Calculated properties

- intermetallic CaVRh2 (P4/mmm): r²SCAN CIELAB lightness 81, a* value -3, CIELAB b* (+ yellow, − blue) 2, chroma in the CIE L*a*b* colour space 4
- Li4AgGaAl2 (P-4m2): r²SCAN CIELAB lightness 68, a* value 2, CIELAB b* (+ yellow, − blue) -12, chroma in the CIE L*a*b* colour space 12
- intermetallic La2Ir3AuSn4 (P-4m2): r²SCAN CIELAB lightness 73, a* value 0.00, CIELAB b* (+ yellow, − blue) 5, chroma in the CIE L*a*b* colour space 5
- calcium palladium phosphide (Ca2PdP) (P21/m): r²SCAN CIELAB lightness 72, a* value -5, CIELAB b* (+ yellow, − blue) 3, chroma in the CIE L*a*b* colour space 6
- beryllium boride (Be4B) (P4/nmm): r²SCAN CIELAB lightness 69, a* value 11, CIELAB b* (+ yellow, − blue) 5, chroma in the CIE L*a*b* colour space 12
- intermetallic Zr3IrPd2 (Cmmm): r²SCAN CIELAB lightness 76, a* value 5, CIELAB b* (+ yellow, − blue) 11, chroma in the CIE L*a*b* colour space 12
- intermetallic Y2Mg2Pd3 (C2/m): r²SCAN CIELAB lightness 78, a* value 4, CIELAB b* (+ yellow, − blue) 8, chroma in the CIE L*a*b* colour space 9
- intermetallic Mg3Pd2Sn2 (C2/m): r²SCAN CIELAB lightness 81, a* value 1, CIELAB b* (+ yellow, − blue) -1, chroma in the CIE L*a*b* colour space 1
- ScZrCSe (P-6m2): r²SCAN CIELAB lightness 70, a* value -6, CIELAB b* (+ yellow, − blue) 1, chroma in the CIE L*a*b* colour space 6
- intermetallic MgZrNi2 (P4/mmm): r²SCAN CIELAB lightness 72, a* value 0.00, CIELAB b* (+ yellow, − blue) -1, chroma in the CIE L*a*b* colour space 1
- MgZrIn6 (P4/mmm): r²SCAN CIELAB lightness 87, a* value 1, CIELAB b* (+ yellow, − blue) 1, chroma in the CIE L*a*b* colour space 2
- yttrium platinum antimonide (Y2PtSb) (Amm2): r²SCAN+rVV10 CIELAB lightness 72, a* value 2, CIELAB b* (+ yellow, − blue) -5, chroma in the CIE L*a*b* colour space 6